Computed values

1. CoFe$_2$Se$_4$ (P2/c): r²SCAN energy of formation -0.33 eV per atom
2. LuNi4In (F-43m): GGA-PBE volume 14.3 Å³ per atom
3. ScCuZn$_2$ (Fm$\bar{3}$m): GGA-PBE energy of formation -0.27 eV per atom
4. LaP5 (P21/m): HSE calculated band gap 0.44 eV
5. FeGe$_3$O$_8$ (Cmmm): r2SCAN+U largest atomic moment 1.78 μB, magnetisation 0.00 T, lead of parallel spins over the best other order -5 meV per magnetic atom
6. Sc$_2$CoC$_3$ (Amm2): r²SCAN bulk modulus 191 GPa
7. KBaSb (P$\bar{6}$2m): r²SCAN energy of formation -0.97 eV per atom
8. Li$_2$Y$_3$CuGe$_3$ (R3m): r²SCAN bulk modulus 73 GPa
9. Y$_4$Ir$_2$CuBr$_2$ (I4/mmm): GGA-PBE calculated band gap 0.00 eV
10. TeOF$_2$ (P2$_1$): HSE calculated least direct gap 5.69 eV
11. KZn2(BO3)Br2 (R32): r²SCAN net moment 0.00 μB per atom
12. ArFeF$_4$ (P2$_1$/c): r2SCAN+U net moment 0.00 μB per atom